Calculated properties

PW91 run on AuIn [Cmmm] finished: DOS within ~0.2 eV of EF = 0.413 states/eV per atom, mean magnitude of the group velocity on the Fermi surface = 9.036 10⁵ m/s
PBEsol run on WVO4 [Cmmm], +2% biaxial strain in the (001) plane finished: DOS within ~0.2 eV of EF = 0.535 states/eV per atom
PBEsol run on Ti3NbSi2Ge2 [Pmmm], under 8 GPa finished: DOS within ~0.2 eV of EF = 0.593 states/eV per atom
PBE run on cubic barium plumbate (remark: doubtful) finished: DOS within ~0.2 eV of EF = 0.145 states/eV per atom
PBE run on rutile vanadium dioxide finished: DOS within ~0.2 eV of EF = 0.490 states/eV per atom, DOS spin polarization near EF = 93.15 %, largest single-site spin moment (m_max) = 0.923 μB
PBEsol run on PdCo3 [R-3m], -0.75% biaxial strain in the (0001) plane finished: DOS within ~0.2 eV of EF = 1.141 states/eV per atom, mean magnitude of the group velocity on the Fermi surface = 2.897 10⁵ m/s, DOS spin polarization near EF = -70.68 %, largest single-site spin moment (m_max) = 1.756 μB
r2SCAN run on HfTiNb2Si4 [Pmmm] finished: DOS within ~0.2 eV of EF = 0.473 states/eV per atom
r2SCAN run on TiTa2Si6 [C222], uniaxial strain ∥ [010]: -2% finished: DOS within ~0.2 eV of EF = 0.218 states/eV per atom, strain energy = 6.870 meV per atom, σ_uniaxial (tensile > 0) = -7.888 GPa
PBE run on NiSBr, atomically thin sheet finished: DOS within ~0.2 eV of EF = 0.686 states/eV per atom
AM05 run on Ti2CrN3 [P-3m1], on the lattice of Ti2MoN3 finished: DOS within ~0.2 eV of EF = 0.551 states/eV per atom, DOS spin polarization near EF = 22.74 %, largest single-site spin moment (m_max) = 2.291 μB
PBE run on Ru3Co2Ni [P4/mmm], in the Fe3Co2Ni lattice finished: DOS within ~0.2 eV of EF = 1.458 states/eV per atom, DOS spin polarization near EF = -44.51 %, largest single-site spin moment (m_max) = 1.336 μB
optB88-vdW run on CdGe2SnO5 [P3m1] finished: DOS within ~0.2 eV of EF = 0.107 states/eV per atom